Calculated properties

zeta-Mn2N (space group Pbcn) | r2SCAN | absolute value of eQV_zz/h at the nitrogen nucleus: 0.394 MHz | highest NQR transition frequency for N: 0.339 MHz
tetragonal aluminum titanium tantalum oxide (AlTiTaO6) (space group P42nm) | r2SCAN | number of 3p electrons per aluminum atom in filled states: 0.6 | occupied Al 3p band centre relative to the VBM: -4.52 eV | number of 3d electrons per titanium atom in filled states: 1.9 | occupied Ti 3d band centre relative to the VBM: -3.75 eV | number of 5d electrons per tantalum atom in filled states: 2.3 | occupied Ta 5d band centre relative to the VBM: -4.31 eV